* Ga4B9N9S4 (P3m1): HSE06 hybrid DFT theoretical least direct gap 2.65 eV
* β-K2Te2: HSE06 hybrid DFT theoretical least direct gap 1.45 eV
* Cs2NaAcI6 (P2_1/c, no. 14): HSE06 hybrid DFT theoretical least direct gap 4.55 eV
* Ba2AcBiO6 (Fm-3m, no. 225): HSE06 hybrid DFT theoretical least direct gap 4.06 eV
* ordered AuI0.75Cl0.25 (Cmm2, no. 35): HSE06 hybrid DFT theoretical least direct gap 2.21 eV
* LiPbGaF6 (P312, no. 149): r2SCANh theoretical least direct gap 6.59 eV, theoretical band gap with spin-orbit coupling 5.68 eV, density 5.46 g/cm³, energy above competing phases -1 meV/atom
* RbMn2CuAs2 (P4/nmm, no. 129): r2SCAN+rVV10 theoretical least direct gap 0.38 eV
* Rb2AgTaS4 (Fddd): HSE06 hybrid DFT theoretical least direct gap 3.21 eV
* LiTlMgTe2 (P42/mmc): HSE06 hybrid DFT theoretical least direct gap 2.65 eV
* YScS3 (Fddd, no. 70): HSE06 hybrid DFT theoretical least direct gap 2.40 eV
* CaSiAs2 (I-42d, no. 122): r2SCANh theoretical least direct gap 2.24 eV, density 3.75 g/cm³, energy above competing phases 72 meV/atom
* ZnHfTeO6 (P312, no. 149): r2SCANh theoretical least direct gap 4.91 eV, theoretical band gap with spin-orbit coupling 4.49 eV, density 7.63 g/cm³, energy above competing phases 7 meV/atom
* bismoclite (BiOCl): DFT (PBE) theoretical least direct gap 3.08 eV [measured: smallest direct gap 3.5 eV (298 K, optical absorption)]
* FeTaO4 (P2/c, no. 13): r2SCAN+U theoretical least direct gap 2.66 eV
* Mn2FeRuO6 (R3): r2SCAN+U theoretical least direct gap 0.63 eV
* Cs2TlMnF6 (I4/mmm, no. 139): r2SCAN meta-GGA theoretical least direct gap 0.76 eV